| crystal | space group | system | theory | remark | result |
|---|---|---|---|---|---|
| Hf3AlCN | P-3m1, No. 164 | Si_C, 1 in 8 | MACE-MPA-0 (machine-learned potential) | - | substitution energy E_sub 3.48 eV |
| BaHgSnS4 | Ama2 | Bi substituting for Sn, 1 in 4 | WC | - | net spin magnetization integrated over the cell 0.927 μ_B; max. atomic spin moment m_s 0.148 μ_B |
| RhPtO2 | R-3m, No. 166 | - | r2SCAN | - | D(E) averaged from about 0.4 eV below to about 0.4 eV above E_F 0.129 states/eV per atom |
| BiAs3Se6 | P2_1/m, No. 11 | Sb_Se (site 2 of 6), 1 in 24 | r2SCAN | doubtful | calculated largest energy gap near the Fermi level 0.576 eV |
| MgHgTe2 | Pmn2_1, No. 31 | (100) facet, 4.6 Å film | HISS+SOC | - | ionization potential (IP) 6.05 eV |
| MgAlGaSe2Te2 | C2, No. 5 | - | HSE06 | - | ΔE_f -0.84 eV atom⁻¹ |
| SrRu2Ge2 | I4/mmm, No. 139 | - | HSEsol | - | calculated band gap 0.00 eV |
| K2PdSSe | Cm, No. 8 | - | r2SCAN | - | average bond length from K to its 11 closest atoms 3.448 Å |
| Ba2MgF6 | P-3m1, No. 164 | H_F, 1 in 18 | PBEsol | - | calculated largest energy gap near the Fermi level 5.463 eV; calculated HOMO-LUMO gap 5.463 eV |
| SnSiO3 | R-3, No. 148 | neutral V_Sn, 30-atom cell | r2SCAN | - | calculated largest energy gap near the Fermi level 3.269 eV; calculated HOMO-LUMO gap 0.000 eV |
| BaMgAsH | P3m1, No. 156 | (11-20) facet, 9.0 Å film | HSE06 | - | slab thickness between the outermost nuclei 8.965 Å; shortest interatomic distance d_min 1.808 Å |
| Ti5Sn3O | P63/mcm | neutral Sn-on-Ti antisite (8-fold site), 36-atom cell, from the pure elements | r2SCAN | - | E_form 2.80 eV |